DFT results

1. Rb₂In₃(110) slab [I4/mmm, tetragonal], Rb termination above In and, on the other side, In termination above RbIn: r2SCAN average surface formation energy 0.39 J/m^2, azimuthally averaged mean surface stress (tensile > 0) 0.7 N/m